TlPrTe2 (space group R-3m), holes
functional: r²SCAN+SOC
remark: The undoped crystal's own electrons and holes change the coefficient by 10 μV/K or more up to 10¹⁸ per cm³ at 900 K, and the second set's often at heavier doping and lower temperature too. Those values hang on the gap, and on giving electrons and holes the same relaxation time. r2SCAN usually makes a gap too narrow. In the DFT code and without spin-orbit coupling, HSE06 gives these bands a gap of 0.95 eV
S at carrier concentration 1e+18 cm⁻³ and T = 300 K: 290 μV/K
S at carrier concentration 1e+19 cm⁻³ and T = 300 K: 119 μV/K
S at carrier concentration 1e+20 cm⁻³ and T = 300 K: 36 μV/K